Computed values

Compound & Case & Method & Theoretical smallest direct gap [eV] & experiment \\
\hline
villiaumite (FNa) & +4.5% [001]/[110] shear strain & GW (G₀W₀@PBE) & 10.21 & unstrained FNa (Fm-3m): band gap = 11.5 eV (approximate) \\